Simulation summary

Crystal; Symmetry; Functional; Heat of formation [eV/atom]
ScPd4Au3; I4/mmm; DFT-r2SCAN; -0.51
NbNi6Sb; Pmm2; DFT-r2SCAN; -0.15
BaCa2Ag2; P2_1/m; DFT-r2SCAN; -0.20
Mo2P3; P-6m2; DFT-r2SCAN; -0.61
Sc8In2Ga; Immm; DFT-r2SCAN; -0.32
C8H3F2MnO5; P2_1/c; r²SCAN+rVV10; -0.65
La2MgAg4In3; P-4m2; DFT-r2SCAN; -0.36
TaNbCrFe; F-43m; DFT-r2SCAN; 0.06
Ta14NbMo; Cmmm; DFT-r2SCAN; -0.02
La5Sc; P-62m; DFT-r2SCAN; 0.05
CaPdCu2Ga4; R-3m; DFT-r2SCAN; -0.35
Cs3NaNp2Se6; C2/m; r²SCAN+rVV10; -1.62
Li2In2Se3S; C2; r²SCAN+rVV10; -1.05
Ti5NiSn2; Pm; DFT-r2SCAN; -0.31
V2NiB2; P4/mbm; DFT-r2SCAN; -0.65
SrMg2Ge2; I4/mmm; DFT-r2SCAN; -0.53
Li5FeF8; Cmmm; r²SCAN+U; -2.99
YInGaSn; Pmmm; DFT-r2SCAN; -0.49
KNa2CrH6; P21/c; DFT-r2SCAN; -0.25
HfZr3W8; R3m; DFT-r2SCAN; -0.14
La2Ru3RhGe4; P-4m2; DFT-r2SCAN; -0.81
MnHfBr6; P-31c; r²SCAN+U+rVV10; -1.47
NH4(HF)3F; R3c; r²SCAN+rVV10; -1.36
AgPbICl2; P2_1/m; r²SCAN+rVV10; -0.93
ZrIr4Si2; Pnma; DFT-r2SCAN; -0.87
Sc2ZrGa2; P4/mbm; DFT-r2SCAN; -0.54
Rb3WF8; Cmc2_1; r²SCAN+U; -3.00
MnCoRhGa; F-43m; DFT-r2SCAN; -0.44
NbNiRhZn; F-43m; DFT-r2SCAN; -0.35
Cs3AlS3; P2_1/c; r²SCAN+rVV10; -1.52
BaNiPdO4; Imma; r²SCAN+U; -1.40
LaCu3O4; Pm-3n; r²SCAN+U; -1.62